RuW₃CN₃ in P6̄m2, in the NbW₃CN₃ lattice by PBEsol -> calculated band gap Eg 0.0 eV
MgZn₃S₂Se₂ in Amm2 by LDA -> formation energy -0.9 eV per atom
Cd6Te4SSe in Cm by HSE06 -> mean nearest-neighbour (NN) distance of sulfur for a coordination number of 4 2.570 Å, mean nearest-neighbour (NN) distance of tellurium for a coordination number of 4 2.838 Å
delafossite ScCuO2 in R-3m, -1.2% uniaxial strain along [0001] by PBEsol -> lowest optical-branch frequency at the BZ center (negative for an imaginary mode) 130.0 cm⁻¹, mean phonon thermal conductivity κph at a temperature of 300 K 13.90 W/mK, in-plane (⊥ c) lattice thermal conductivity at 300 K 14.19 W/mK, c-axis lattice thermal conductivity at 300 K 13.31 W/mK, average κL at 300 K (isotopically pure) 14.05 W/mK
CaScNi₂Ga₂ in P3̄m1 by PBEsol -> bulk elastic modulus 78 GPa
tetragonal potassium azide, uniaxial [100] strain of -3%, laterally clamped by DD-r²SCANH -> calculated minimum direct energy gap 7.656 eV
C₆N₄ (ethenetetracarbonitrile) in P2₁/c, under an applied pressure of 1.5 GPa by HSE06+D3(BJ) -> volume 14 Å^3/atom
TiMoCu in P4/nmm by PBEsol -> intrinsic resistivity at 300 K 13 micro-ohm cm